Computed values

Q: What does r²SCAN give for an Yb3Ge5/GaN(000-1) stack?
A: The interfacial energy γ is 1.47 J m-2.

Q: What does r²SCAN give for HfIr2Si2 (space group I4/mmm, no. 139)?
A: The V_zz at the Hf nucleus is -6.08 ×10²¹ V/m², the magnitude of e²qQ/h at the Hf site is 495 MHz, the highest zero-field quadrupole resonance frequency of the Hf nuclei is 106 MHz, the V_zz at the Ir nucleus is 5.03 ×10²¹ V/m² and the (V_xx − V_yy)/V_zz at the Ir site is 0.00.

Q: What does r2SCAN with HSE06 band edges give for substitutional europium on the calcium site in Li4Ca2MgSi2N6 (space group C2/m, no. 12) (under the most favorable growth conditions for the defect)?
A: The formation energy at the VBM for charge state +2 is -0.98 eV and the formation energy at the VBM for charge state 0 is 0.65 eV.

Task: estimate the r2SCAN+rVV10 with HSE06 band edges result for Mn on Cu's site in Cu2CdGeTe2Se2 (space group Fmm2) (in the growth that favours it most) (remark: further charges may be stable).
Answer: formation energy ΔE_f with the Fermi level at the center of the bandgap 0.60 eV

Q: What does r²SCAN give for Mg2Ir2Ga (space group P4/mbm, no. 127)?
A: The magnitude of e²qQ/h at the Ir site is 147 MHz and the highest zero-field quadrupole resonance frequency of the Ir nuclei is 79.1 MHz.

Task: estimate the G0W0 from PBE result for Ba2ZnV2O8 (space group P2_1/c, no. 14) (based on the r2SCAN crystal structure).
Answer: computed bandgap energy 5.64 eV

Q: What does r²SCAN give for Ca2IrZn3 (space group P6_3/mmc, no. 194)?
A: The V_zz at the Ir nucleus is -16.9 ×10²¹ V/m² and the (V_xx − V_yy)/V_zz at the Ir site is 0.00.

Task: estimate the r²SCAN result for Y2Ir5GaB2 (space group P4/mbm, no. 127).
Answer: V_zz at the B nucleus -0.26 ×10²¹ V/m² and magnitude of e²qQ/h at the B site 0.253 MHz